{"compound": "initially bare MgO(100) after substitution of 11.4 O/nm² by S", "system": "1.41 nm² supercell", "method": "r²SCAN+rVV10", "remark": "a rebuilt layer, which a real surface needn't reach; from a provisional projection; the slab may be too thin", "mean S-Mg ICOHP (added S bonded to 5 Mg, with at least one of those over 0.6 Å above it) [eV]": -1.29, "mean S-Mg bond order ICOBI (added S bonded to 5 Mg, with at least one of those over 0.6 Å above it)": 0.18}